Simulation summary

Within r2SCAN+U, Li2FeF4 in #47 is found to have a magnetization M of 0.00 μB/atom.

Y3BiO6 in #29 was studied in r2SCAN+rVV10, where its magnetization M equals 0.00 μB/atom.

Ga2MoO6 in #14 was studied in r2SCAN+rVV10, where its magnetization M equals 0.00 μB/atom.

Within r2SCAN+rVV10, potassium metavanadate (KVO3) in #57 is found to have a magnetization M of 0.00 μB/atom.